DFT results

Within PET-OMat-S (machine-learned potential), the WNbCN(11$\bar{2}$0) surface in P3m1 (4.4 Å film) is found to have an E$_{surf}$ of 3.01 J m-2. A neutral platinum vacancy defect in ruthenium platinum oxide (RuPtO$_{4}$) in Cmmm (24-atom cell) was studied in DFT (PBEsol), where its mean radial displacement of the defect's first coordination shell (positive outward) equals 0.093 Å and its max. displacement of host atoms equals 0.113 Å. Within PET-OMAD-S (machine-learned potential), Li2SrGeS4 in I-42m is found to have an elastic stiffness coefficient c$_{44}$ of 20.41 GPa, a Hill-averaged Poisson ratio of 0.284, a longitudinal sound speed in the polycrystalline material of 4.809 km s⁻¹, an aggregate shear-wave velocity V$_{S}$ of 2.643 km s⁻¹ and a Debye temperature from elastic constants of 321.1 K. The (11$\bar{2}$0) face of FeCoNi intermetallic in P3m1 (6.1 Å film) was studied in DFT (PBE) (remark: doubtful: it includes the strain energy of another functional's geometry), where its E$_{surf}$ equals 2.25 J m-2. A neutral indium vacancy defect (site 4 of 5) in a sheet of indium gallium selenide (In$_{5}$GaSe$_{6}$) (36-atom cell) was studied in DFT (PBEsol) (remark: doubtful: the moment doesn't fit the electron count, so bands are partly filled on this k-mesh), where its net μ$_{spin}$ per cell equals 0.714 Bohr magnetons and its largest local spin magnetic moment μ$_{spin}$ equals 0.130 Bohr magnetons. Within optB88-vdW, 1T-CrTe2 in P-3m1 is found to have a density of states within about 0.2 eV of the Fermi energy of 0.491 states/eV per atom, a ⟨v$_{F}$⟩ of 5.385 10⁵ m/s, an electron spin polarization in an energy window around E$_{F}$ of 44.52 % and a largest local spin magnetic moment μ$_{spin}$ of 2.917 Bohr magnetons. Within SevenNet-0 (machine-learned potential), a neutral oxygen vacancy defect in KReO$_{4}$ (potassium perrhenate) in C2/c (24-atom cell, from the pure elements) is found to have an E$_{f}$ of 4.26 eV. Within PBE+D3(BJ), an isolated sheet of WSTe in Pm (1 layer) is found to have a formation energy of -0.26 eV atom⁻¹.